## trigonal NbBiBaO₆ (space group P-31c, #163), p-type transport
HSE06+SOC results
remark: The holes are so heavy that they may hop rather than move in bands, which the calculation assumes
Seebeck coefficient at 900 K (doping 1e+18 per cm³): 911 μV/K
Seebeck coefficient at 900 K (doping 1e+19 per cm³): 713 μV/K
Seebeck coefficient at 900 K (doping 1e+20 per cm³): 514 μV/K
Seebeck coefficient at 900 K (doping 1e+21 per cm³): 316 μV/K

## Li3TbBi2S6 (space group C2/m)
r2SCAN results
remark: 4f levels left out
calculated band gap with spin-orbit coupling: 1.69 eV
calculated least direct gap with spin-orbit coupling: 2.04 eV

## Ba2CaBi2 (space group Cmc21), electrons
HSE06+SOC results
Seebeck coefficient at 900 K (doping 1e+18 per cm³): -530 μV/K
Seebeck coefficient at 900 K (doping 1e+19 per cm³): -353 μV/K
Seebeck coefficient at 900 K (doping 1e+20 per cm³): -179 μV/K
Seebeck coefficient at 900 K (doping 1e+21 per cm³): -80 μV/K

## triclinic In₂NiSe₄ (space group P1, #1)
r2SCAN+rVV10 results
rms displacement along one axis at 298 K (Ni): 0.121 Å
rms displacement along one axis at 298 K (In): 0.120 Å
rms displacement along one axis at 298 K (Se): 0.117 Å

## O1-NiO2 (space group P-3m1), holes
HSE06+SOC results
Seebeck coefficient at 600 K (doping 1e+18 per cm³): 812 μV/K
Seebeck coefficient at 600 K (doping 1e+19 per cm³): 614 μV/K
Seebeck coefficient at 600 K (doping 1e+20 per cm³): 415 μV/K
Seebeck coefficient at 600 K (doping 1e+21 per cm³): 218 μV/K

## rhombohedral Au₃Ir₃RhLa₈ (space group R-3m, #166), iridium-193 Mössbauer spectra
r2SCAN results
quadrupole splitting (Ir): -0.66 mm/s
field gradient Vzz (Ir): -4.27 ×10²¹ V/m²
field gradient's asymmetry (Ir): 0.00

## vertical BiTeBr/In2Se3-down heterostructure of monolayers
r2SCAN+rVV10 with HSE06 band edges results
remark: unreliable, as it has next to no gap
electron barrier from the lower sheet into the upper: -1.686 eV

## monoclinic Pd₈Ni₂Mn (space group C2/m, #12)
r2SCAN results
quadrupole coupling size (Ni): 10.5 MHz
highest NQR line (Ni): 5.79 MHz

## β-Ga₂O₃ (-201) contacted by ErH₂
r2SCAN with HSE06 band edges results
remark: this method failed its lab check; 4f levels left out
electron barrier: -0.09 eV
hole barrier: 4.28 eV

## orthorhombic CaV₂O₁₀P₂ (space group Fdd2, #43)
r2SCAN+U results
rms displacement along one axis at 0 K (Ca): 0.053 Å
rms displacement along one axis at 0 K (V): 0.038 Å
rms displacement along one axis at 0 K (P): 0.038 Å
rms displacement along one axis at 0 K (O): 0.056 Å

## Ag (001) on a rock salt-type HfC (110) substrate
r2SCAN+rVV10 results
work of separation: 2.26 J/m²
work of adhesion (at most twice the metal's surface energy): 2.26 J/m²
contact angle: 42 degrees

## tetragonal Ir₂CoTi (space group P4/mmm, #123), iridium-193 Mössbauer spectra
r2SCAN results
quadrupole splitting (Ir): 2.39 mm/s
field gradient Vzz (Ir): 14.8 ×10²¹ V/m²
field gradient's asymmetry (Ir): 0.57